Computed values

GaAs (F-43m), C on As's site at the Ga core of the perfect 60° dislocation, Burgers vector 1/2⟨110⟩, line along ⟨110⟩, glide plane (111), core structure: glide set, with a 5/7 ring and a single period, one defect per 16.0 Å of line / HSE06 on r2SCAN geometries (remark: the same calculation in r2SCAN missed its lab check in Si; includes the potential of a charged line, which depends on the cell) / binding energy to the dislocation in charge state -1 (positive = attractive): 0.71 eV
Si (Fd-3m), substitutional Bi on the Si site at the 90° Shockley partial dislocation, Burgers vector 1/6⟨112⟩, line along ⟨110⟩, glide plane (111), core structure: glide set, with the double-period reconstruction, one defect per 15.4 Å of line / HSE06 on r2SCAN geometries (remark: the same calculation in r2SCAN missed its lab check) / binding energy to the dislocation in charge state +1 (positive = attractive): 0.46 eV
GaN (P63mc), interstitial Mg at the threading mixed (a+c) dislocation, b = (1/3)⟨11-23⟩, u = [0001], gliding on (1-100), lowest-energy core of those found, linear defect density 1/(10.4 Å) / r²SCAN (remark: this method missed its lab check in Si; the core shifts or is rebuilt, so it depends on the defects' spacing; may not be converged with the cell's size; the clean core glided as it trapped holes) / segregation energy to the dislocation with E_F at VBM + 0.5 eV, sign chosen so that positive means attraction: 3.49 eV / segregation energy to the dislocation with E_F at VBM + 1.99 eV, sign chosen so that positive means attraction: 5.65 eV
CSi (P63mc), Si vacancy at the C core of the basal 90° Shockley partial, 4H polytype, Burgers vector 1/3⟨1-100⟩, line along ⟨11-20⟩, glide plane (0001), core structure: glide set, with the single-period reconstruction, one defect per 12.3 Å of line / dielectric-dependent r2SCAN hybrid on r2SCAN geometries (remark: the same calculation in r2SCAN missed its lab check in Si; may include the metastable core's own relaxation; a neighbour fills the vacancy at the core or in the bulk) / dislocation binding energy with the Fermi level at the middle of the band gap, positive if attractive, defect charge +1 in the bulk and 0 at the dislocation core: 3.57 eV